| Formula | Case | Method | Remark | Segregation energy L7 → L1 (negative = favourable) [eV] | Segregation energy from the seventh atomic layer to the third atomic layer (a fourfold site) (negative if favourable) [eV] | Segregation energy from the seventh atomic layer to the third atomic layer (a threefold site next to one anion) (negative if favourable) [eV] | Energy of segregation from the seventh to the fifth atomic layer, negative when favourable [eV] |
|---|---|---|---|---|---|---|---|
| clean GaAs(001) beta2(2x4) | neutral Te atom on As's site, 2.55 nm² slab cell | rev-vdW-DF2//r2SCAN+rVV10 | r2SCAN+rVV10 missed its lab check; the reference has a trapped carrier, so it depends on that one's depth | -0.76 | -0.28 | -0.61 | -0.20 |